Simulation summary

B11 TiAu in P4/nmm was studied in HSE06, where its computed bandgap energy equals 0.0 eV.

Within HISS, AgPtB in No. 187 (2 + 2 superlattice) is found to have a computed bandgap energy of 0.0 eV.